DFT results

silver(I) chloride (AgCl) (P63mc) was studied in revPBE (remark: doubtful: it includes the strain energy of another functional's geometry), where its total energy with respect to the NaCl-type structure equals -65.12 meV atom⁻¹.